- Ge<sub>3</sub>BrI<sub>5</sub> (P3m1): rVV10 bulk modulus 20 GPa
- AlCr<sub>2</sub>As (P2<sub>1</sub>): SevenNet-l3i5 (machine-learned potential) bulk modulus 152 GPa